First-principles data

With DFT-HSE06, we obtain for IrIn₁₆Ga₁₅Sb₃₂ [#44] a calculated band gap of 0.0 eV.

With DD-r²SCANH with spin-orbit coupling, we obtain for argyrodite Cu₇PS₆ [#198] a calculated band gap of 1.8 eV.

Calculations on Be35NbO36 [P1] with DFT-r2SCAN yield a volume of 7 Å³ per atom.

With HSEsol, we obtain for Cs₁₂Pb₁₁MgBr₂₄Cl₁₂ [#12] a volume of 36 Å³ per atom.

With DFT-r2SCAN, we obtain for the (100) surface plane of BaAl₄Sb₂O₁₂ [#87] a surface energy of 1.4 J/m².

With DFT-HSE06, we obtain for LuAl3C3 [P63/mmc] a volume of 12 Å³ per atom.

Calculations on CsLuCdTe3 [Cmcm] with HSEsol yield a calculated least direct gap of 2.18 eV, a calculated band gap with spin-orbit coupling of 1.81 eV, a density of 6.18 g/cm³ and an energy above competing phases of -9 meV/atom. When it is measured, the density is 6.106 g/cm³ (orthorhombic, calculated from X-ray cell).

Calculations on MoO₃-II with r²SCAN+rVV10 yield a formation energy of -2.1 eV per atom. In experiments on MoO3 (orthorhombic, Pnma), the formation enthalpy is -745 kJ/mol (298 K).

Calculations on Li₅Mn₆O₁₂ [#1] with r²SCAN+U yield a shear modulus of 62 GPa and a Young's modulus of 155 GPa.

Calculations on the (202̄1) surface plane of sudburyite (PdSb) with r²SCAN+rVV10 yield a surface energy of 1.0 J/m².

With DFT-r2SCAN, we obtain for the (0001) surface of PrMg2Ni8Pd [R-3m] an adsorption energy of H2O by r2SCAN of -0.91 eV, an adsorption energy of NH3 by r2SCAN of -1.06 eV and an adsorption energy of H2O less that of NH3 by r2SCAN of 0.153 eV.

Calculations on the (132) surface plane of Y₆Ag₅Tl [#65] with DFT-r2SCAN yield a surface energy of 1.1 J/m².

Calculations on SiTe [#36] with r²SCAN+rVV10 yield an exfoliation energy of 19.3 meV/Å² and an exfoliation energy without the dispersion term of 5.36 meV/Å².

Calculations on LiNiAsO₄ [#74] with DFT-HSE06 yield a magnetic moment of 0.0 μB per atom.

Calculations on the (001) surface plane of Cs₅P₂I [#140] with the study of adsorption in HSE06+D4 (starting from r²SCAN+rVV10's structures) yield an adsorption energy of CO by HSE06+D4 of -0.23 eV.

Calculations on Tl2Sn2S5 [C2/c] with r²SCAN+rVV10 yield a density of 5.72 g/cm³, an energy above competing phases of 9 meV/atom and a cohesive energy of 3.49 eV/atom. As measured, it has a density of 5.73 g/cm³ (monoclinic, calculated from lattice parameters, X-ray).